NbOI₂-structured monolayer NbOCl₂, +2% isotropic in-plane strain, all dipoles reversed in unison, cell fixed along the path / GGA-PBEsol (remark: not checked against measurements) / switching barrier 75.76 meV per 8-atom cell